First-principles data

Task: estimate the r²SCAN ΔSCF on r²SCAN+rVV10 geometries result for a C atom (in C6H17HfN2Se; bonded to 3 H and N; one of 2 alike) of the adsorbed product of the step O-Hf(NEtMe)3* + H2Se → O-Hf(NEtMe)2(SeH)* + HNEtMe (earlier: Hf(NEtMe)4 binds at O-H and loses NEtMe as HNEtMe) on OH-terminated α-cristobalite SiO2(101) bearing 4.9 single Si–OH groups per square nanometer (adsorbed at an areal density of 0.61/nm²) (remark: not checked against measurements; the product may have lower forms).
Answer: core-level C 1s binding-energy shift (relative to C bonded to 3 H and N in gaseous Hf(NEtMe)4, a mean over 4 such atoms) -0.19 eV, initial-state part of the C 1s shift (relative to C bonded to 3 H and N in gaseous Hf(NEtMe)4, a mean over 4 such atoms) 0.20 eV and final-state (screening) part of the C 1s shift (relative to C bonded to 3 H and N in gaseous Hf(NEtMe)4, a mean over 4 such atoms) -0.39 eV